Calculations on 3BS (Pb₄O₂(SO₄)(OH)₂) with r2SCAN+rVV10 yield a binding energy of a hydrogen-like donor of 103.74 meV, an orbital radius of a hydrogen-like donor of 5.1 Å and a static permittivity that screens a point charge of 15.3.
Calculations on PdOsSbTe₃ in P2₁, No. 4 with r²SCAN yield a shear modulus of 50 GPa and a Young's modulus of 130 GPa.